Simulation summary

r2SCAN meta-GGA predicts that Fe4Ni3 [P-1] has a resistivity times mean free path along worst axis of 10.5 ×10⁻¹⁶ Ω m² and a spin polarisation of current of 75 %.
r2SCAN meta-GGA predicts that SrPt2O4 [P-1] has a resistivity times mean free path along worst axis of 274 ×10⁻¹⁶ Ω m².